Simulation summary

Task: estimate the r2SCAN+U+rVV10 result for a (1 0 2) slab of Ti4F15 (P21) (remark: perhaps lowered by a distortion).
Answer: specific surface energy 0.25 J/m2

Task: estimate the r²SCAN result for a (1 0 0) slab of Li2CuPSe4 (I-4).
Answer: specific surface energy 0.37 J/m2

Q: What does r2SCAN+rVV10 give for a (1 0 2) slab of Cs2WO4 (Pnma)?
A: The specific surface energy is 0.32 J/m2.

Q: What does r²SCAN give for a (3 1 0) slab of Ti5N4 (I4/m)?
A: The specific surface energy is 1.74 J/m2.

Task: estimate the r2SCAN+rVV10 result for a (11-20) slab of CsLaThGeS2 (P3m1).
Answer: specific surface energy 1.01 J/m2

Task: estimate the r²SCAN result for the (1-10) surface of Tl2Mg7Zn15Te24 (P1).
Answer: specific surface energy 0.27 J/m2

Q: What does r2SCAN+rVV10 give for a (0001) slab of Zn2GeTe4 (P-3m1)?
A: The specific surface energy is 0.14 J/m2.

Q: What does r2SCAN+rVV10 give for the (010) surface of ZnNiP2S6 (P21)?
A: The specific surface energy is 0.15 J/m2.

Q: What does r²SCAN give for a (1 1 1) slab of BeGaB3O7 (P21/m)?
A: The specific surface energy is 1.12 J/m2.

Q: What does r²SCAN give for the (112) surface of NbMnCo (Imma)?
A: The specific surface energy is 2.47 J/m2.

Q: What does r²SCAN give for a (0 0 1) slab of Sr2NiO4 (Pbam) (nonmagnetic calculation) (remark: perhaps lowered by a distortion)?
A: The specific surface energy is 0.78 J/m2.

Task: estimate the r²SCAN result for the (310) surface of NdPtSb (F-43m).
Answer: specific surface energy 1.16 J/m2

Task: estimate the r²SCAN result for a (1 0 -1) slab of Zn8(NH2)3(OH)2F11 (Pm).
Answer: specific surface energy 0.34 J/m2

Q: What does r²SCAN give for a (1 0 0) slab of orthorhombic Ni4B3 (nonmagnetic calculation)?
A: The specific surface energy is 2.53 J/m2.

Q: What does r²SCAN give for a (11-20) slab of SrAlGeH (P3m1)?
A: The specific surface energy is 0.96 J/m2.

Q: What does r²SCAN give for a (11-20) slab of phenakite (Be2SiO4)?
A: The specific surface energy is 1.79 J/m2.